First-principles data

At the r2SCAN-D4//ωB97X-D3(BJ) level, the reactant complex of the gas-phase reaction Hf(CH3O)(MeCp)2(CH3) + cyclo[OSiH2OSiH2OSiH2] → Hf(OSiH2OSiH2OSiH2OCH3)(MeCp)2(CH3) (singlet; second reactant: a molecular model of a siloxane ring of three Si; surface modeled: silica) (remark: not checked against measurements) shows a ΔH(298 K) relative to separated reactants of -14.3 kJ mol⁻¹.
At the DFT-r2SCAN level, a nearest-neighbor Ge_Y–Si_Y pair in cubic Y2O3 (space group Ia-3) (charge 0, on the Y site with 6 O at 2.25 to 2.33 Å and the Y site with 6 O at 2.28 Å, atom: Ge with 3 O at 1.89 to 2.04 Å, part of the defect) shows a ground-state Bader charge of Ge of 1.27 e.